Simulation summary

| crystal | symmetry | case | method | remark | result |
|---|---|---|---|---|---|
| t-zirconia | - | Ti-for-Zr substitution (TiZr) | DFT-r2SCAN | this charge state isn't settled | nearest-neighbour Ti–O distance, charge state -2 2.15 Å; off-centre displacement of the Ti atom at charge -2 0.01 Å |
| rhombohedral YOF | R-3m | Ti on Y's site | DD-RSH-CAM | - | nearest-neighbour Ti–O distance, charge state +1 1.82 Å; off-centre displacement of the Ti atom at charge +1 0.58 Å; nearest-neighbour Ti–O distance, charge state 0 1.95 Å; off-centre displacement of the Ti atom at charge 0 0.33 Å; nearest-neighbour Ti–O distance, charge state -1 2.26 Å; off-centre displacement of the Ti atom at charge -1 0.04 Å |
| LiNbO3-type lithium tantalate | - | Ti interstitial (Ti_i) | DFT-HSE06 | - | nearest-neighbour Ti–O distance, charge state +2 1.99 Å |
| α-SnO | P4/nmm | Ti on Sn's site | DD-RSH-CAM | this charge state isn't settled | nearest-neighbour Ti–O distance, charge state +1 1.94 Å; off-centre displacement of the Ti atom at charge +1 0.52 Å |
| WO3 (tungsten trioxide) | P2_1/c, #14 | Ti interstitial (Ti_i) | DFT-r2SCAN | - | nearest-neighbour Ti–O distance, charge state +4 1.93 Å |
| sapphire (alumina) | - | Ti interstitial (Ti_i) | DD-RSH-CAM | - | nearest-neighbour Ti–O distance, charge state +2 2.01 Å; nearest-neighbour Ti–O distance, charge state +1 2.07 Å; nearest-neighbour Ti–O distance, charge state 0 2.14 Å |
| hafnon (hafnium silicate) | - | Ti-for-Si substitution (TiSi) | DD-RSH-CAM | - | nearest-neighbour Ti–O distance, charge state +2 1.75 Å; off-centre displacement of the Ti atom at charge +2 1.02 Å; nearest-neighbour Ti–O distance, charge state 0 1.76 Å; off-centre displacement of the Ti atom at charge 0 0.00 Å; nearest-neighbour Ti–O distance, charge state -1 1.85 Å; off-centre displacement of the Ti atom at charge -1 0.00 Å |
| tetragonal hafnium oxide | - | Ti-for-Hf substitution (TiHf) | DD-RSH-CAM | this charge state isn't settled | nearest-neighbour Ti–O distance, charge state +2 1.83 Å; off-centre displacement of the Ti atom at charge +2 0.40 Å; nearest-neighbour Ti–O distance, charge state 0 1.86 Å; off-centre displacement of the Ti atom at charge 0 0.00 Å; nearest-neighbour Ti–O distance, charge state -1 2.01 Å; off-centre displacement of the Ti atom at charge -1 0.01 Å |
| A-type lanthanum oxide | - | Ti interstitial (Ti_i) | DFT-HSE06 | - | nearest-neighbour Ti–O distance, charge state +4 1.78 Å; nearest-neighbour Ti–O distance, charge state +2 2.22 Å; nearest-neighbour Ti–O distance, charge state +1 2.29 Å; nearest-neighbour Ti–O distance, charge state -2 2.20 Å |